Q: What does r2SCAN+rVV10 give for fcc cobalt(110)/calcium tungstate (112) (remark: this method failed a lab check: work of separation)?
A: The work of separation is 1.16 J/m².

Task: estimate the r2SCAN+rVV10 result for Hf₃AlN(001)/Ti₂AlN(0001).
Answer: work of separation 3.89 J/m², shortest distance across 2.67 Å and contact potential -0.836 eV

Q: What does r2SCAN+rVV10 give for hafnium carbide (001) covered by ruthenium(0001)?
A: The work of separation is 3.48 J/m², the work of adhesion (at most twice the metal's surface energy) is 3.48 J/m², the contact angle is 85.8 degrees and the spacing is 2.10 Å.

Task: estimate the r2SCAN+rVV10 result for copper monotelluride (001)/rubidium pentasulfide (001) (remark: this method failed a lab check: work of separation).
Answer: work of separation 0.256 J/m²

Task: estimate the r2SCAN+rVV10 result for chromium(110)/tungsten diselenide (0001) (remark: this method failed a lab check: work of separation).
Answer: work of separation 1.23 J/m²

Task: estimate the r2SCAN+rVV10 result for lanthanum monoselenide (100)/calcium hydride iodide (001) (remark: this method failed a lab check: work of separation).
Answer: work of separation 0.303 J/m²

Q: What does r2SCAN+rVV10 give for TaRu(110)/LaPb₃(100)?
A: The work of separation is 2.61 J/m², the shortest distance across is 2.76 Å and the contact potential is 1.30 eV.

Q: What does r2SCAN+rVV10 give for titanium nitride (100)/molybdenum diselenide (0001) (remark: this method failed a lab check: work of separation)?
A: The work of separation is 0.790 J/m².